{"compound": "monoclinic hafnium(IV) oxide", "space_group": "P21/c", "system": "Os_Hf defect, charge 0, spin 1, about C1 symmetry, nucleus: O with 1 Os at 2.09 Å and 3 Hf at 2.16 to 2.29 Å, 2.09 Å from the atom with the most spin", "method": "DD-PBE0 on HSE06 geometries", "¹⁷O Fermi contact term [MHz]": -6.11, "uniaxial hyperfine constant b of the oxygen-17 nucleus (A∥ = a + 2b) [MHz]": 2.77, "e²qQ/h for ¹⁷O [MHz]": -2.83, "spin-up minus spin-down electron count in the atom's Voronoi cell [electrons]": 0.062}
{"compound": "rutile tin(IV) oxide", "system": "Cr_Sn defect, charge +1, spin 1/2, about D2h symmetry, nucleus: O with 1 Cr at 1.90 Å and 2 Sn at 2.12 to 2.14 Å, 1.9 Å from the atom with the most spin, mean of 4 alike", "method": "hybrid DFT (HSE06)", "remark": "the ground state is unsure", "¹⁷O Fermi contact term [MHz]": 7.47, "uniaxial hyperfine constant b of the oxygen-17 nucleus (A∥ = a + 2b) [MHz]": 9.36, "e²qQ/h for ¹⁷O [MHz]": 3.74, "asymmetry of the EFG tensor": 0.62, "spin-up minus spin-down electron count in the atom's Voronoi cell [electrons]": -0.057, "PAW-sphere s spin population of the atom [electrons]": -0.002}
{"compound": "alpha-quartz SiO2", "space_group": "P3221", "system": "Mg on Si's site next to Mg on Si's site, charge -1, spin 1/2, about C1 symmetry, nucleus: O with 1 O at 1.32 Å and 1 Mg at 2.25 Å, part of the defect and with the most spin", "method": "r2SCAN on HSE06 geometries", "remark": "in a test radical the isotropic part was over 25% off the all-electron value", "¹⁷O Fermi contact term [MHz]": -87.8, "uniaxial hyperfine constant b of the oxygen-17 nucleus (A∥ = a + 2b) [MHz]": -116}
{"compound": "corundum (aluminum(III) oxide)", "system": "Ir_Al defect, charge +1, spin 1/2, about C3 symmetry, nucleus: O with 3 Al at 1.88 to 2.07 Å and 1 Ir at 1.99 Å, 1.99 Å from the atom with the most spin, mean of 3 alike", "method": "r2SCAN on HSE06 geometries", "remark": "in a test radical the isotropic part was over 25% off the all-electron value", "¹⁷O Fermi contact term [MHz]": -4.76, "uniaxial hyperfine constant b of the oxygen-17 nucleus (A∥ = a + 2b) [MHz]": -6.03}
{"compound": "monoclinic zirconium(IV) oxide", "space_group": "P21/c", "system": "vanadium on the Zr site, charge 0, spin 1/2, about C1 symmetry, nucleus: O with 1 V at 1.76 Å and 2 Zr at 2.27 to 2.28 Å, 1.76 Å from the atom with the most spin", "method": "r2SCAN on HSE06 geometries", "remark": "in a test radical the isotropic part was over 25% off the all-electron value", "¹⁷O Fermi contact term [MHz]": 10.0, "uniaxial hyperfine constant b of the oxygen-17 nucleus (A∥ = a + 2b) [MHz]": 3.67}
{"compound": "α-quartz germanium(IV) oxide", "space_group": "P3121", "system": "H_i–Hf_Ge center, charge 0, spin 1/2, about C1 symmetry, nucleus: O with 1 H at 0.98 Å, 1 Hf at 2.02 Å and 1 Ge at 2.18 Å, 2.18 Å from the atom with the most spin", "method": "DD-PBE0 on HSE06 geometries", "remark": "this charge is never the stable one", "¹⁷O Fermi contact term [MHz]": -155, "uniaxial hyperfine constant b of the oxygen-17 nucleus (A∥ = a + 2b) [MHz]": -25.5, "e²qQ/h for ¹⁷O [MHz]": -5.84, "spin-up minus spin-down electron count in the atom's Voronoi cell [electrons]": 0.158}
{"compound": "β-gallium sesquioxide", "system": "Zr_Ga–Fe_Ga center, charge +1, spin 5/2, on the Ga site with 6 O at a mean 2.00 Å and the Ga site with 6 O at a mean 2.00 Å, about C1 symmetry, nucleus: O with 3 Ga at 1.87 to 2.10 Å and 1 Fe at 2.05 Å, 2.05 Å from the atom with the most spin", "method": "r2SCAN on HSE06 geometries", "remark": "in a test radical the isotropic part was over 25% off the all-electron value", "¹⁷O Fermi contact term [MHz]": -11.4, "uniaxial hyperfine constant b of the oxygen-17 nucleus (A∥ = a + 2b) [MHz]": -3.09}
{"compound": "ZrSiO4", "space_group": "I41/amd", "system": "P on Si's site next to a vacancy of O, charge 0, spin 1/2, about Cs symmetry, nucleus: O with 1 Si at 1.63 Å and 2 Zr at 2.12 to 2.28 Å, 5.77 Å from the atom with the most spin", "method": "hybrid DFT (HSE06)", "¹⁷O Fermi contact term [MHz]": -11.7, "uniaxial hyperfine constant b of the oxygen-17 nucleus (A∥ = a + 2b) [MHz]": -0.65, "e²qQ/h for ¹⁷O [MHz]": -2.99, "asymmetry of the EFG tensor": 0.76, "spin-up minus spin-down electron count in the atom's Voronoi cell [electrons]": 0.007, "PAW-sphere s spin population of the atom [electrons]": 0.001}
{"compound": "B1 magnesium monoxide", "system": "V_Mg–Ti_Mg center, charge +1, spin 1/2, about Cs symmetry, nucleus: O with 5 Mg at 2.01 to 2.05 Å, 3.05 Å from the atom with the most spin", "method": "hybrid DFT (HSE06)", "remark": "HSE06, which gave the structure, may spread the hole too far", "¹⁷O Fermi contact term [MHz]": -3.80, "uniaxial hyperfine constant b of the oxygen-17 nucleus (A∥ = a + 2b) [MHz]": -6.61, "e²qQ/h for ¹⁷O [MHz]": 0.96, "asymmetry of the EFG tensor": 0.83, "spin-up minus spin-down electron count in the atom's Voronoi cell [electrons]": 0.038, "PAW-sphere s spin population of the atom [electrons]": 0.001}
{"compound": "wurtzite ZnO", "space_group": "P63mc", "system": "Mn on Zn's site, charge 0, spin 5/2, about C3v symmetry, nucleus: O with 3 Zn at 1.96 to 1.97 Å and 1 Mn at 2.03 Å, 2.03 Å from the atom with the most spin, mean of 3 alike", "method": "r2SCAN on HSE06 geometries", "remark": "in a test radical the isotropic part was over 25% off the all-electron value", "¹⁷O Fermi contact term [MHz]": -8.52, "uniaxial hyperfine constant b of the oxygen-17 nucleus (A∥ = a + 2b) [MHz]": -0.62}
{"compound": "cubic yttrium sesquioxide", "space_group": "Ia-3", "system": "Ge_Y–Al_Y center, charge 0, spin 1/2, on the Y site with 6 O at a mean 2.28 Å and the Y site with 6 O at a mean 2.28 Å, about C1 symmetry, nucleus: O with 3 Y at 2.16 to 2.23 Å, 2.63 Å from the atom with the most spin", "method": "hybrid DFT (HSE06)", "remark": "this charge is never the stable one", "¹⁷O Fermi contact term [MHz]": -40.6, "uniaxial hyperfine constant b of the oxygen-17 nucleus (A∥ = a + 2b) [MHz]": -9.63, "e²qQ/h for ¹⁷O [MHz]": -1.90, "asymmetry of the EFG tensor": 0.12, "spin-up minus spin-down electron count in the atom's Voronoi cell [electrons]": 0.074, "PAW-sphere s spin population of the atom [electrons]": 0.005}
{"compound": "tetragonal hafnium(IV) silicate", "space_group": "I41/amd", "system": "H_i–Al_Si center, charge -1, spin 1/2, about C1 symmetry, nucleus: O with 1 Al at 1.75 Å, 1 H at 1.90 Å and 2 Hf at 2.04 to 2.20 Å, 1.9 Å from the atom with the most spin", "method": "r2SCAN on HSE06 geometries", "remark": "this charge is never the stable one; in a test radical the isotropic part was over 25% off the all-electron value", "¹⁷O Fermi contact term [MHz]": -67.5, "uniaxial hyperfine constant b of the oxygen-17 nucleus (A∥ = a + 2b) [MHz]": -21.0}
{"compound": "rutile (titanium(IV) oxide)", "system": "Ru_Ti defect, charge +3, spin 1/2, about Cs symmetry, nucleus: O with 3 Ti at 1.93 to 2.03 Å, 3.56 Å from the atom with the most spin, mean of 2 alike", "method": "hybrid DFT (HSE06)", "¹⁷O Fermi contact term [MHz]": -1.28, "uniaxial hyperfine constant b of the oxygen-17 nucleus (A∥ = a + 2b) [MHz]": -1.67, "e²qQ/h for ¹⁷O [MHz]": -1.52, "asymmetry of the EFG tensor": 0.84, "spin-up minus spin-down electron count in the atom's Voronoi cell [electrons]": 0.008, "p-orbital spin population in the atom's PAW sphere [electrons]": 0.007}
{"compound": "ordered Hf0.5Zr0.5O2", "space_group": "Pc", "system": "Ga_Hf–Al_Zr center, polar orthorhombic phase, Hf and Zr in alternate (001) planes, charge -1, spin 1/2, about C1 symmetry, nucleus: O with 1 Al at 1.95 Å and 1 Zr at 2.42 Å, with the most spin", "method": "hybrid DFT (HSE06)", "remark": "this charge is never the stable one", "¹⁷O Fermi contact term [MHz]": -52.4, "uniaxial hyperfine constant b of the oxygen-17 nucleus (A∥ = a + 2b) [MHz]": -129, "e²qQ/h for ¹⁷O [MHz]": -14.1, "asymmetry of the EFG tensor": 0.28, "spin-up minus spin-down electron count in the atom's Voronoi cell [electrons]": 0.874, "PAW-sphere s spin population of the atom [electrons]": 0.013}
{"compound": "2H-aluminium nitride", "system": "Ti_Al–O_N center, charge +1, spin 1/2, about Cs symmetry, nucleus: O with 3 Al at 1.90 to 1.93 Å and 1 Ti at 2.10 Å, part of the defect, 2.1 Å from the atom with the most spin", "method": "DD-PBE0 on HSE06 geometries", "¹⁷O Fermi contact term [MHz]": -0.34, "uniaxial hyperfine constant b of the oxygen-17 nucleus (A∥ = a + 2b) [MHz]": -3.39, "e²qQ/h for ¹⁷O [MHz]": 1.30, "spin-up minus spin-down electron count in the atom's Voronoi cell [electrons]": 0.033}